Computed values

LiZr$_5$ in P4/mmm by PET-MAD-S 1.6 (machine-learned potential) => min. optical phonon freq. at Γ (imag. as negative) 56.41 cm^-1
SnRhMnTi in F$\bar{4}$3m by HSEsol => min. optical phonon freq. at Γ (imag. as negative) 224.2 cm^-1